Calculated properties

Within G0W0@r²SCAN (with r²SCAN's spin-orbit coupling added), GeHRbSi (#31) is found to have a minimum vertical band gap from one-shot GW with spin-orbit coupling of 1.99 eV and a theoretical ΔEg (direct minus fundamental, SOC-corrected G0W0) of 0.06 eV.